DFT results

clean (100) surface of TiN, one impact of a neutral 25 eV Xe atom, incident along the normal, on a line that passes 1.08 Å from N at the top and 1.12 Å from Ti 0.2 Å below the top, slab at 0 K
functional: r²SCAN molecular dynamics
remark: one trajectory, not a mean
final KE of the retained atoms (t = 324 fs): 4.96 eV
final ΔE_pot (t = 324 fs): 4.55 eV
final energy loss to the surrounding solid through damping after 324 fs: 5.38 eV

SiO2 α-quartz (0001) with 9.7 geminal Si–OH per nm², following replacement of 9.7 OH per nm² with F, one impact of a neutral 25 eV Ar atom, incident along the normal, aimed at a point 0.1 Å from the highest Si atom, on a line that passes 0.91 Å from F 1.3 Å above the top and 0.10 Å from Si at the top, slab at 0 K
functional: r²SCAN molecular dynamics
remark: the total energy wasn't well conserved; one trajectory, not a mean
final KE of the retained atoms (t = 414 fs): 5.45 eV
final ΔE_pot (t = 414 fs): 5.46 eV
final energy loss to the surrounding solid through damping after 414 fs: 14.27 eV

fluorinated monoclinic HfO2(-111), with 18.3 F per nm², after 4.6 exchanges per nm² of O for 2 F, one impact of a neutral 25 eV Ar atom, incident along the normal, aimed at a point 0.1 Å from the highest Hf atom, on a line that passes 1.35 Å from F 1.2 Å above the top and 1.67 Å from F 1.0 Å above the top, slab at 0 K
functional: r²SCAN molecular dynamics
remark: the total energy wasn't well conserved; one trajectory, not a mean
final KE of the retained atoms (t = 429 fs): 5.83 eV
final ΔE_pot (t = 429 fs): 7.45 eV
final energy loss to the surrounding solid through damping after 429 fs: 5.06 eV